DFT results

Crystal, Symmetry, Functional, Remark, Calculated bandgap energy [eV], observed
NbSiBr6Cl2, C2/m, hybrid DFT (HSE06), -, 1.99, -
PdTl2Cl4, P4/mmm, hybrid DFT (HSE06), -, 1.86, -
γ-CuBr, F-43m, hybrid DFT (HSE06), -, 2.20, band gap 3.08 eV
AgCaI3, R-3m, hybrid DFT (HSE06), -, 3.23, -
SnCuLa, P6_3/mmc, DFT (r2SCAN), -, 0.00, -
Ba4Cu3FeO8, P42/mmc, r2SCAN+U, -, 0.91, -
NdLiO2, P2_1/c, hybrid DFT (HSE06), 4f levels left out, 5.10, -
Co2BaS2, I4/mmm, DFT (r2SCAN), -, 0.00, -